Calculated properties

gallium aluminum arsenide (GaAlAs2) (P3m1, #156) | MACE-MPA-0 (machine-learned potential) | elastic constant C44: 26.44 GPa | Poisson's ratio (Hill average): 0.309 | Vickers hardness (empirical estimate): 4.969 GPa | longitudinal speed of sound in a polycrystal: 5.244 km/s | transverse speed of sound in a polycrystal: 2.756 km/s | elastic Debye temperature: 319.8 K
PbSi2N4 (I-42d, #122) | SevenNet-0 (machine-learned potential) | elastic constant C44: 85.59 GPa | Poisson's ratio (Hill average): 0.334 | longitudinal speed of sound in a polycrystal: 6.043 km/s | transverse speed of sound in a polycrystal: 3.017 km/s | elastic Debye temperature: 437.6 K